* Ba2NF [R-3m]: PET-OMAD-S (machine-learned potential) B0 44 GPa
* EuFeGe3 [I4mm]: GGA-PBEsol B0 98 GPa
* Ca2Ag3Au [R-3m, no. 166]: HSE B0 58 GPa
* NiAs-type ScTe [P6_3/mmc, no. 194]: GGA-PBEsol B0 71 GPa
* ScIrPtSn [I-4m2]: PET-MAD-S 1.6 (machine-learned potential) B0 165 GPa
* TiNi2As2 [P-3m1, no. 164]: GGA-PBEsol B0 140 GPa
* Zn3SSeTe [Cm, no. 8]: SevenNet-0 (machine-learned potential) B0 56 GPa
* WPtGe [P4/nmm, no. 129]: PET-OMat-S (machine-learned potential) B0 101 GPa
* ScTiRh [P-62m, no. 189]: PET-OMAD-S (machine-learned potential) B0 119 GPa
* Ta2Ti3Ir [R-3m, no. 166]: GGA-PBEsol B0 192 GPa
* Ga4BAs5 [I-4m2, no. 119]: GFN1-xTB (tight binding) B0 70 GPa
* LaZn2Ga3 [P6/mmm, no. 191]: GGA-PBEsol B0 77 GPa
* YGe2TaO8 [I-4m2, no. 119]: GGA-PBEsol B0 199 GPa
* NbGe2 [I4/mmm, no. 139]: MACE-MPA-0 (machine-learned potential) B0 159 GPa
* MgCd2ZnS4 [P-42m, no. 111]: GGA-PBEsol B0 64 GPa
* Zr6IrPd [I4/mmm, no. 139]: GGA-PBEsol B0 128 GPa
* Sr2CaAl [P4mm, no. 99]: vdW-DF B0 22 GPa
* SrBiSbSnO6 [R3]: r²SCAN (remark: doubtful: the cell is unstable against strain in DFT) B0 29 GPa
* ScInSe2 [R-3m, no. 166]: r²SCAN B0 45 GPa
* Sr2ZnO3 [Immm]: LDA B0 116 GPa
* Hg4Zn4S7Se [P3m1, no. 156]: GGA-PBEsol B0 65 GPa
* Ba2HfS2Te2 [I4/mmm]: SevenNet-l3i5 (machine-learned potential) B0 41 GPa
* TiWMoIr [F-43m, no. 216]: PET-OMat-S (machine-learned potential) B0 244 GPa
* SrPbSO6 [P312, no. 149]: PET-MAD-S 1.6 (machine-learned potential) B0 104 GPa